Computed values

Sn–O bond cleavage in Sn(OH)₃-OSn(OH)₃ (a cluster model of SnO₂) by HF₂⁻ in aqueous solution, 1 further explicit water, etchant at 1 mol/L, a path on which the metal first binds the new group
functional: LC-ωPBE-D3(BJ)/SMD//B3LYP-D4
remark: this method missed its lab check; the metal has fewer neighbors than in many solids, so may react far more easily than its film; the metal may hold too few waters; with so few waters the separated reactants lie too high, so the etchant seems too reactive; ωB97M-V's barriers on metals are below measured ones; forms with a further bridge, which can be much lower, were left out
effective activation Gibbs energy at 25 °C (maximum rise above the lowest preceding minimum, reactants included): 45.3 kJ mol⁻¹
base-10 logarithm of the per-bond Eyring rate in s⁻¹ at 25 °C and an etchant concentration of 1 mol L⁻¹: 4.9

HF-induced splitting of Si(OSiH₃)(OH)₂-OSiH₃ (SiO₂ model cluster) at its Si–O bond under aqueous conditions, 6 additional explicit water molecules, 1 M etchant, associative mechanism
functional: ωB97M-V/SMD//B3LYP-D4
remark: this method missed its lab check
effective activation Gibbs energy at 25 °C (maximum rise above the lowest preceding minimum, reactants included): 59.3 kJ mol⁻¹
base-10 logarithm of the per-bond Eyring rate in s⁻¹ at 25 °C and an etchant concentration of 1 mol L⁻¹: 2.4
decimal logarithm of the second-order Eyring rate coefficient per bond in dm³ mol⁻¹ s⁻¹ at 25 °C and infinite dilution: 2.4

the aqueous cleavage of the Si-C bond of Si(OH)3-C2H5 (a cluster model of a low-k film, as made or after a plasma) by water, 3 further explicit waters, in pure water, dissociative path
functional: LC-ωPBE-D3(BJ)/SMD//B3LYP-D4
remark: this method missed its lab check
effective activation Gibbs energy at 25 °C (maximum rise above the lowest preceding minimum, reactants included): 205.3 kJ mol⁻¹
log10(k_Eyring/s⁻¹) per bond at 25 °C in pure water: -23.2

the aqueous cleavage of the Si-N bond of SiH(NH2)2-NHSiH3 (a cluster model of hydrogen-rich nitride or polysilazane) by H3PO4, 3 further explicit waters, etchant at 1 mol/L, an alternative to the lowest path found, associative path
functional: LC-ωPBE-D3(BJ)/SMD//B3LYP-D4
remark: this method missed its lab check; ωB97M-V's Si-N barriers are far below those from measured etch rates
effective activation Gibbs energy at 25 °C (maximum rise above the lowest preceding minimum, reactants included): 30.4 kJ mol⁻¹

hydrolysis of SiH₂(GeH₃)–GeH₃ (a cluster mimicking SiGe) at the Si–Ge bond promoted by H₃PO₄(aq), 3 additional explicit water molecules, 1 M etchant, direct pathway without an adduct, not the lowest path found
functional: ωB97M-V/SMD//B3LYP-D4
remark: this method missed its lab check; ωB97M-V's barriers for Ge and SiGe are far above those from measured etch rates
effective activation Gibbs energy at 25 °C (maximum rise above the lowest preceding minimum, reactants included): 136.0 kJ mol⁻¹

the aqueous cleavage of the Ge-Ge bond of GeH2(GeH3)-GeH3 (a cluster model of germanium) by HF with HCl, 3 further explicit waters, etchant at 1 mol/L, its parts already together, direct path with no adduct
functional: PBE0-D3(BJ)/SMD//B3LYP-D4
remark: this method missed its lab check; ωB97M-V's barriers for Ge and SiGe are far above those from measured etch rates
effective activation Gibbs energy at 25 °C (maximum rise above the lowest preceding minimum, reactants included): 161.2 kJ mol⁻¹
common logarithm of the transition-state theory (TST) rate per bond per second with 1 molar pre-associated etchant at 25 °C: -15.4

Al–O bond cleavage in AlF₂(H₂O)-OAl(OH)₂(H₂O) (a cluster model of Al₂O₃) by HF₂⁻ in aqueous solution, 3 additional explicit water molecules, 1 M etchant, pathway in which the metal first binds the incoming group
functional: r²SCAN-D4/SMD//B3LYP-D4
remark: this method missed its lab check; the metal has fewer neighbors than in many solids, so may react far more easily than its film; the metal may hold too few waters; ωB97M-V's barriers on metals are below measured ones; forms with a further bridge, which can be much lower, were left out
effective activation Gibbs energy at 25 °C (maximum rise above the lowest preceding minimum, reactants included): 28.1 kJ mol⁻¹
base-10 logarithm of the per-bond Eyring rate in s⁻¹ at 25 °C and an etchant concentration of 1 mol L⁻¹: 7.9

aqueous-phase silicon–germanium bond oxidation of Si(OSiH₃)(GeH₃)₂-GeH₃ (a model cluster for SiGe covered by its native oxide) with peracetic acid as the oxidizer, 3 extra explicit waters, c(etchant) = 1 mol/L, oxidation in one step
functional: PBE0-D3(BJ)/SMD//B3LYP-D4
remark: this method missed its lab check; ωB97M-V's barriers for Ge and SiGe are far above those from measured etch rates
effective activation Gibbs energy at 25 °C (maximum rise above the lowest preceding minimum, reactants included): 89.9 kJ mol⁻¹
base-10 logarithm of the per-bond Eyring rate in s⁻¹ at 25 °C and an etchant concentration of 1 mol L⁻¹: -3.0

In–P bond cleavage in In(OH)₂(H₂O)-PH₂ (a cluster model of InP) by OH⁻ in aqueous solution, hydrolysis in 1 M etchant with 3 extra explicit solvent waters
functional: DLPNO-CCSD(T)/CBS//B3LYP-D4 plus ωB97M-V/SMD solvation
remark: this method missed its lab check; the metal has fewer neighbors than in many solids, so may react far more easily than its film; the metal may hold too few waters; ωB97M-V's barriers on metals are below measured ones
effective activation Gibbs energy at 25 °C (maximum rise above the lowest preceding minimum, reactants included): 116.8 kJ mol⁻¹
base-10 logarithm of the per-bond Eyring rate in s⁻¹ at 25 °C and an etchant concentration of 1 mol L⁻¹: -7.7

borosilicate glass (BSG) wet-etch step in which aqueous OH⁻ cleaves the B–O bond of the model cluster [B(OH)F₂-OSiH₃]⁻, 1 M etchant, +3 explicit H2O, dissociative route
functional: r²SCAN-D4/SMD//B3LYP-D4
remark: this method missed its lab check; continuum solvation is poor at so high a charge
effective activation Gibbs energy at 25 °C (maximum rise above the lowest preceding minimum, reactants included): 80.7 kJ mol⁻¹
base-10 logarithm of the per-bond Eyring rate in s⁻¹ at 25 °C and an etchant concentration of 1 mol L⁻¹: -1.3

aqueous cleavage of the Sn-O bond of Sn(CH3)(OH)2-OSn(OH)2CH3 (a cluster model of a tin-oxo resist) by HF2⁻, microsolvated by 3 additional H2O, etchant at 1 M, associative route (new group binds the metal first), not the lowest identified
functional: PBE0-D3(BJ)/SMD//B3LYP-D4
remark: this method missed its lab check; the metal has fewer neighbors than in many solids, so may react far more easily than its film; the metal may hold too few waters; ωB97M-V's barriers on metals are below measured ones; forms with a further bridge, which can be much lower, were left out
effective activation Gibbs energy at 25 °C (maximum rise above the lowest preceding minimum, reactants included): 35.6 kJ mol⁻¹

wet-etch step in which aqueous HF cleaves the Si-H bond of SiGe (modeled as the cluster SiH₂(GeH₃)-H), 3 additional explicit water molecules, 1 M etchant, associative mechanism
functional: ωB97M-V/C-PCM//B3LYP-D4
remark: this method missed its lab check
effective activation Gibbs energy at 25 °C (maximum rise above the lowest preceding minimum, reactants included): 94.1 kJ mol⁻¹
base-10 logarithm of the per-bond Eyring rate in s⁻¹ at 25 °C and an etchant concentration of 1 mol L⁻¹: -3.7

the aqueous cleavage of the Si-Si bond of SiH2(SiH3)-SiH3 (a cluster model of silicon) by H3PO4, 3 further explicit waters, etchant at 1 mol/L, direct path with no adduct
functional: PBE0-D3(BJ)/SMD//B3LYP-D4
remark: this method missed its lab check
effective activation Gibbs energy at 25 °C (maximum rise above the lowest preceding minimum, reactants included): 132.5 kJ mol⁻¹
base-10 logarithm of the per-bond Eyring rate in s⁻¹ at 25 °C and an etchant concentration of 1 mol L⁻¹: -10.4

the aqueous cleavage of the Si-O bond of Si(NHSiH3)(OSiH3)(OH)-OSiH3 (a cluster model of silicon oxynitride) by HF with H3O⁺, 3 further explicit waters, etchant at 1 mol/L, its parts already together, associative path
functional: ωB97M-V/C-PCM//B3LYP-D4
remark: this method missed its lab check
effective activation Gibbs energy at 25 °C (maximum rise above the lowest preceding minimum, reactants included): 38.4 kJ mol⁻¹
common logarithm of the transition-state theory (TST) rate per bond per second with 1 molar pre-associated etchant at 25 °C: 6.1

B-O bond-breaking step in the acid hydrolysis of borosilicate glass by aqueous H₃O⁺ (cluster model B(OH)₂-OSi(OH)₃), 1 further explicit water, etchant at 1 mol/L, associative path
functional: ωB97M-V/SMD//B3LYP-D4
remark: this method missed its lab check; with so few waters the separated reactants lie too high, so the etchant seems too reactive
effective activation Gibbs energy at 25 °C (maximum rise above the lowest preceding minimum, reactants included): 73.6 kJ mol⁻¹
base-10 logarithm of the per-bond Eyring rate in s⁻¹ at 25 °C and an etchant concentration of 1 mol L⁻¹: -0.1
decimal logarithm of the second-order Eyring rate coefficient per bond in dm³ mol⁻¹ s⁻¹ at 25 °C and infinite dilution: -0.1

aqueous cleavage of the Si-H bond of Si(NH2)3-H (a cluster model of hydrogen-rich nitride or polysilazane) by water, +3 explicit H2O, pure H2O, associative, not the lowest path found
functional: DLPNO-CCSD(T)/CBS//B3LYP-D4 plus ωB97M-V/SMD solvation
remark: this method missed its lab check
effective activation Gibbs energy at 25 °C (maximum rise above the lowest preceding minimum, reactants included): 110.0 kJ mol⁻¹